Calculated properties

According to r2SCAN, NaLiBa2P2 in #189 (remark: doubtful: it includes the strain energy of another functional's geometry) has an enthalpy of formation of -1.00 eV/atom. According to rVV10, CaGa2Al2 in C2/m (remark: doubtful: it includes the strain energy of another functional's geometry) has an enthalpy of formation of -0.26 eV/atom. According to WC, alpha-PbSnF4 in #129 (remark: doubtful: it includes the strain energy of another functional's geometry) has an enthalpy of formation of -2.26 eV/atom. According to PBEsol, Ru5Rh3 in #229 has an enthalpy of formation of 0.58 eV/atom. According to r2SCAN, cubic CsPbBr3 in #221 has an enthalpy of formation of -1.59 eV/atom. According to SevenNet-0 (machine-learned potential), NaAgSn in #194 has an enthalpy of formation of -0.17 eV/atom. Experimentally, Ni2Si (anti-PbCl2 type, low-temperature form, Pnma) has a formation enthalpy of -132 kJ/mol (298 K). At the LDA level, θ-Ni2Si (remark: doubtful: it includes the strain energy of another functional's geometry) shows an enthalpy of formation of -0.56 eV/atom. At the r2SCAN level, Al2BiSe4 in P4/nnc shows an enthalpy of formation of -0.87 eV/atom. According to r2SCAN, Ga4PAs2Sb in #6 has an enthalpy of formation of -0.37 eV/atom. At the PBEsol level, Na2NbAsO6 in #155 shows an enthalpy of formation of -1.60 eV/atom. According to PBE, Cu3IBr2 in #164 has an enthalpy of formation of -0.08 eV/atom. According to PBE, Ta2NbPO10 in #25 (remark: doubtful: it includes the strain energy of another functional's geometry) has an enthalpy of formation of -2.31 eV/atom.